First-principles data

Li$_{2}$PO$_{2}$N in Cmc2$_{1}$ was studied in r2SCAN meta-GGA, where its bulk over shear modulus equals 1.49, its longitudinal sound speed equals 8.25 km/s, its transverse sound speed equals 4.91 km/s, its mean sound speed equals 5.44 km/s, its Debye temperature equals 764 K and its minimum lattice thermal conductivity equals 2.2 W/(m K).
ScNi$_{2}$GeO$_{6}$ in P1 was studied in r²SCAN+U, where its nearest neighbours (Ge–O) equals 1.83 Å, its nearest neighbours (Ni–O) equals 1.90 Å and its nearest neighbours (Sc–O) equals 2.01 Å.
Within r2SCAN meta-GGA, Au$_{2}$La$_{2}$Sr in P4/mbm is found to have a nearest neighbours (La–Au) of 3.22 Å and a nearest neighbours (Sr–Au) of 3.37 Å.
AgPt$_{2}$Pd$_{9}$ in P4/mmm was studied in r2SCAN meta-GGA, where its plasma frequency equals 5.22 eV, its rms Fermi velocity equals 3.34 ×10⁵ m/s, its resistivity times mean free path equals 8.01 ×10⁻¹⁶ Ω m², its lowest plasma frequency equals 4.91 eV, its highest plasma frequency equals 5.37 eV and its resistivity times mean free path along best axis equals 7.51 ×10⁻¹⁶ Ω m².
Within r2SCAN meta-GGA, Co25Ni4 in I-43m is found to have a site moments (Ni) of 0.71 μB.
Within r²SCAN+rVV10, Sr3Ce2HfAs6 in C2/m is found to have an energy above hull of 9 meV/atom, a cohesive energy of 4.75 eV/atom, a density of 6.01 g/cm³ and a formation energy with spin-orbit coupling of -1.453 eV/atom.
LaYPdZn in Amm2 was studied in r2SCAN meta-GGA, where its electrons per atom (filled shells, Pd 4d) equals 9.3, its band centre from the Fermi level (filled shells, Pd 4d) equals -3.35 eV, its electrons per atom (filled shells, Zn 3d) equals 9.9 and its band centre from the Fermi level (filled shells, Zn 3d) equals -7.35 eV.
DyGdH$_{2}$Br$_{4}$ in P$\bar{6}$m2 was studied in r²SCAN+rVV10, where its volume equals 22.2 Å³/atom.
Ag$_{4}$Pt$_{7}$ in Cm was studied in r2SCAN meta-GGA, where its electrons per atom (filled shells, Pt 5d) equals 9.0, its band centre from the Fermi level (filled shells, Pt 5d) equals -2.91 eV, its electrons per atom (filled shells, Ag 4d) equals 9.8 and its band centre from the Fermi level (filled shells, Ag 4d) equals -4.36 eV.
Within r2SCAN meta-GGA, the 237Np Mössbauer spectrum of Ag2CuNpO6 in C2/m is found to have an isomer shift against NpAl2 (Np) of -75 mm/s.
Au$_{4}$AgLa$_{2}$Si$_{3}$ in P$\bar{4}$m2 was studied in r2SCAN meta-GGA, where its volume equals 20.4 Å³/atom.
Au$_{5}$Pd$_{2}$La$_{5}$ in C2/m was studied in r2SCAN meta-GGA, where its permittivity at 633 nm (ε1) equals -6.0 and its permittivity at 633 nm (ε2) equals 11.
Within r²SCAN+rVV10 shifted to the HSE06 gap, UK$_{3}$Sb$_{3}$Se$_{8}$ in R$\bar{3}$m is found to have a refractive index at 589 nm (across c) of 3.42 and a refractive index at 589 nm (along c) of 2.79.
Au$_{4}$PtIr$_{3}$La$_{8}$ in R$\bar{3}$m was studied in r2SCAN meta-GGA, where its mean Bader basin volume (La) equals 22.6 Å³, its mean Bader basin volume (Ir) equals 32.4 Å³, its mean Bader basin volume (Pt) equals 32.6 Å³ and its mean Bader basin volume (Au) equals 34.9 Å³.
Within r²SCAN+rVV10, VCs$_{2}$Te$_{2}$Se in C2/m is found to have an energy of formation of -1.05 eV/atom.
TiMn$_{3}$P$_{6}$Te$_{2}$O$_{24}$ in R3 was studied in r²SCAN+U, where its mean Bader basin volume (Mn) equals 10.7 Å³, its mean Bader basin volume (Ti) equals 6.8 Å³, its mean Bader basin volume (P) equals 2.9 Å³, its mean Bader basin volume (Te) equals 18.4 Å³ and its mean Bader basin volume (O) equals 16.0 Å³.